Simulation summary

YSc4GaN6 in Pmmm was studied in PET-OMAD-S+D3(BJ) (machine-learned potential), where its shear modulus (VRH average) equals 143.0 GPa, its VRH Young's modulus equals 347.0 GPa, its isotropic Poisson ratio (VRH) equals 0.213, its longitudinal sound velocity vl (polycrystalline) equals 8.659 km s⁻¹, its shear sound speed (polycrystalline) equals 5.227 km s⁻¹ and its Debye temperature from elastic constants equals 769.7 K.

Within PBEsol, Rb2SnTeO6 in R3 is found to have a shear modulus (VRH average) of 30.58 GPa, a VRH Young's modulus of 78.74 GPa, an elastic tensor component C11 of 151.4 GPa, an elastic tensor component C12 of 74.52 GPa and an elastic tensor component C13 of 24.08 GPa.

Within PBEsol, Ga2Al2N3As in Cmm2 is found to have a shear modulus (VRH average) of 73.79 GPa, a VRH Young's modulus of 188.5 GPa, an isotropic Poisson ratio (VRH) of 0.278, a Vickers hardness (empirical model) of 11.14 GPa, a longitudinal sound velocity vl (polycrystalline) of 7.061 km s⁻¹ and a shear sound speed (polycrystalline) of 3.918 km s⁻¹.

AlBAsSb in Pmm2 was studied in PET-OMat-S (machine-learned potential), where its shear modulus (VRH average) equals 41.40 GPa, its VRH Young's modulus equals 104.9 GPa, its isotropic Poisson ratio (VRH) equals 0.266, its Vickers hardness (empirical model) equals 6.252 GPa, its longitudinal sound velocity vl (polycrystalline) equals 5.332 km s⁻¹ and its shear sound speed (polycrystalline) equals 3.009 km s⁻¹.

Sr2Cu2HfSe5 in C2/m was studied in MACE-MPA-0 (machine-learned potential), where its shear modulus (VRH average) equals 23.29 GPa, its VRH Young's modulus equals 59.50 GPa, its isotropic Poisson ratio (VRH) equals 0.277, its longitudinal sound velocity vl (polycrystalline) equals 3.525 km s⁻¹, its shear sound speed (polycrystalline) equals 1.957 km s⁻¹ and its Debye temperature from elastic constants equals 225.3 K.

Mg2AuAs in Fm-3m was studied in optB88-vdW, where its shear modulus (VRH average) equals 28.45 GPa, its VRH Young's modulus equals 75.33 GPa, its elastic tensor component C11 equals 132.2 GPa, its elastic tensor component C12 equals 40.93 GPa, its elastic tensor component C44 equals 20.53 GPa and its isotropic Poisson ratio (VRH) equals 0.324.

CsRb2Na3P2 in R-3m was studied in PBEsol, where its shear modulus (VRH average) equals 6.05 GPa, its VRH Young's modulus equals 15.77 GPa, its elastic tensor component C11 equals 19.61 GPa, its elastic tensor component C12 equals 7.78 GPa and its elastic tensor component C13 equals 9.20 GPa.

Within SevenNet-0 (machine-learned potential), BaSrCa2Sb2O in I4mm is found to have a shear modulus (VRH average) of 16.93 GPa, a VRH Young's modulus of 43.86 GPa, an elastic tensor component C11 of 66.41 GPa, an elastic tensor component C12 of 34.26 GPa, an elastic tensor component C13 of 25.73 GPa and an elastic tensor component C33 of 36.98 GPa.

Within PBEsol, Ag6TeO6 in R-3 is found to have a shear modulus (VRH average) of 16.86 GPa, a VRH Young's modulus of 46.75 GPa, an elastic tensor component C11 of 101.8 GPa, an elastic tensor component C12 of 49.93 GPa, an elastic tensor component C13 of 62.16 GPa and an elastic tensor component C33 of 71.80 GPa.

Within PBEsol, Ca2NF in Fd-3m is found to have a shear modulus (VRH average) of 47.82 GPa, a VRH Young's modulus of 118.3 GPa, an elastic tensor component C11 of 124.4 GPa, an elastic tensor component C12 of 50.38 GPa, an elastic tensor component C44 of 56.77 GPa and a max. Γ phonon freq. (computed cell) of 524.7 cm-1.

K2MgI4 in I4/mmm was studied in PBEsol, where its shear modulus (VRH average) equals 5.82 GPa, its VRH Young's modulus equals 15.41 GPa, its elastic tensor component C11 equals 27.90 GPa, its elastic tensor component C12 equals 5.82 GPa and its elastic tensor component C13 equals 9.24 GPa.

Al2In2P3Sb in Pmm2 was studied in PET-OMat-S (machine-learned potential), where its shear modulus (VRH average) equals 32.53 GPa, its VRH Young's modulus equals 82.76 GPa, its max. Γ phonon freq. (computed cell) equals 379.2 cm-1, its E_mix (ref. In4P3Sb and Al4P3Sb, both Pmm2) equals 16.40 meV per atom, its isotropic Poisson ratio (VRH) equals 0.272 and its Vickers hardness (empirical model) equals 4.912 GPa.